Formula & Symmetry & System & Theory & Wavenumber below which modes carry 50% of the heat in a polycrystal with 100 nm grains [cm-1] & Wavenumber below which modes carry 90% of the heat in a polycrystal with 100 nm grains [cm-1] \\
\hline
SrLu2O4 & Cmcm & at 300 K & DFT (r2SCAN) & 96 & 188 \\
rhombohedral Mn3YBa4O12 & R-3m & at 300 K & r²SCAN+U & 76 & 243 \\
Mg3BN3 & P63/m & at 600 K & DFT (r2SCAN) & 146 & 329 \\
gamma-cupric molybdate & - & at 300 K & DFT (r2SCAN) & 57 & 265 \\
tetragonal WZn2MgN4 & I-42m & at 600 K & DFT (r2SCAN) & 85 & 142 \\
monoclinic Se2S & C2 & at 300 K & r²SCAN+rVV10 & 45 & 104 \\
rhombohedral CrMn3La3SrO12 & R3 & at 600 K & r²SCAN+U & 106 & 443 \\
hexagonal Ca3Sr3As4P2 & P-62m & at 600 K & r²SCAN+rVV10 & 57 & 116 \\
antifluorite disodium selenide & - & at 300 K & r²SCAN+rVV10 & 82 & 165 \\
orthorhombic Li2B3O4F3 & P212121 & at 300 K & DFT (r2SCAN) & 57 & 615 \\
Ag2FeSnS4 & I-42m & at 300 K & DFT (r2SCAN) & 44 & 151 \\
monoclinic SrCuSe2O6 & C2/c & at 300 K & DFT (r2SCAN) & 60 & 204 \\
hexagonal SrLiP & P63/mmc & at 600 K & DFT (r2SCAN) & 76 & 202 \\
trigonal Bi2BaO6 & P-31m & at 600 K & DFT (r2SCAN) & 53 & 217 \\
ZnO2 & Pa-3 & at 600 K & DFT (r2SCAN) & 104 & 261 \\
palmierite-type tristrontium phosphate & - & at 300 K & DFT (r2SCAN) & 90 & 227 \\
orthorhombic Mn2Mg3O8 & Cmce & at 600 K & r²SCAN+U & 94 & 257 \\
rhombohedral SnPdF6 & R-3 & at 300 K & DFT (r2SCAN) & 56 & 120 \\
triclinic InSe3 & P1 & at 300 K & r²SCAN+rVV10 & 30 & 79 \\
pyroxene MnCaGe2O6 & - & at 600 K & r²SCAN+U & 80 & 269 \\
rhombohedral ordered Mg2Sn0.5Ge0.5 & R-3m & at 300 K & DFT (r2SCAN) & 82 & 212 \\
chalcopyrite BeSnAs2 & I-42d & at 600 K & DFT (r2SCAN) & 67 & 160 \\
tetragonal Al2BiS4 & P4/nnc & at 300 K & DFT (r2SCAN) & 82 & 265 \\
cubic LuBa2SbO6 & Fm-3m & at 600 K & DFT (r2SCAN) & 105 & 234 \\
monoclinic USr2Cs3Se6 & C2/m & at 300 K & r²SCAN+rVV10 & 35 & 94 \\
tetragonal ordered CdSe0.5S0.5 & I-42d & at 300 K & r²SCAN+rVV10 & 35 & 92 \\
Sr2ZnBiAs & P21/m & at 300 K & r²SCAN+rVV10 & 39 & 90 \\
spinel CdDy2S4 & - & at 300 K & r²SCAN+rVV10 & 46 & 120 \\
orthorhombic BeCdS2 & Pmc21 & at 300 K & DFT (r2SCAN) & 68 & 240 \\
orthorhombic KInTe2O6 & Pnma & at 300 K & DFT (r2SCAN) & 42 & 177 \\
FeInF6 & P-31c & at 300 K & r²SCAN+U & 63 & 158 \\
Li2B4O7 & I41cd & at 600 K & DFT (r2SCAN) & 70 & 651 \\